## alpha-quartz GeO2, Hf_Ge-Hf_Ge complex, charge +1, spin 1/2, about C1 symmetry, nucleus: Ge with 4 O at 1.72 to 1.75 Å, 3.68 Å from the atom with the most spin
HSE results
remark: a lower, rearranged state exists; the isotropic part lacks core polarization
a_iso(⁷³Ge): 2.28 MHz
⁷³Ge axial hyperfine parameter b (defined by A∥ = a + 2b): -0.10 MHz

## diamond-cubic Ge in Fd-3m, P on Ge's site next to a vacancy of Ge, at the measured lattice, charge -2, spin 1/2, about Cs symmetry, nucleus: Ge with 4 Ge at 2.46 to 2.53 Å, 2.53 Å from the atom with the most spin, mean of 2 alike
PBEsol on HSE06 geometries results
remark: probably depends on the cell's size; sensitive to the k-mesh; the isotropic part lacks core polarization
a_iso(⁷³Ge): -21.2 MHz
⁷³Ge axial hyperfine parameter b (defined by A∥ = a + 2b): -2.65 MHz

## zinc-blende Si0.5Ge0.5, Mn_i, an ordered alloy, charge +1, spin 2, about C3v symmetry, nucleus: Ge with 4 Si at 2.39 to 2.40 Å, 4.9 Å from the atom with the most spin, mean of 3 alike
DD-PBE0 on HSE06 geometries results
remark: the isotropic part lacks core polarization
a_iso(⁷³Ge): -1.48 MHz
⁷³Ge axial hyperfine parameter b (defined by A∥ = a + 2b): -0.34 MHz